Computed values

According to DFT-r2SCAN, Hf₂CuGa₃ (R3̄m) has a Hf 5d partial density of states at the Fermi level per eV per Hf atom of 1.09, a Cu 3d partial density of states at the Fermi level per eV per Cu atom of 0.15, a Ga 4s partial density of states at the Fermi level per eV per Ga atom of 0.015 and a Ga 4p partial density of states at the Fermi level per eV per Ga atom of 0.15.

According to DFT-r2SCAN, Ca₆PdAg₃ (P2₁/m) has a Ca 3d partial density of states at the Fermi level per eV per Ca atom of 0.49, a Pd 4d partial density of states at the Fermi level per eV per Pd atom of 0.082 and an Ag 4d partial density of states at the Fermi level per eV per Ag atom of 0.025.

At the DFT-r2SCAN level, NbCo2Ir (Cmcm) shows a Nb 4d partial density of states at the Fermi level per eV per Nb atom of 0.29, a Co 3d partial density of states at the Fermi level per eV per Co atom of 0.57 and an Ir 5d partial density of states at the Fermi level per eV per Ir atom of 0.37.

According to DFT-r2SCAN, Gd₅Si₃ (P6₃/mcm) has a Gd 5d partial density of states at the Fermi level per eV per Gd atom of 0.38, a Gd 4f partial density of states at the Fermi level per eV per Gd atom of 0.002 and a Si 3p partial density of states at the Fermi level per eV per Si atom of 0.063.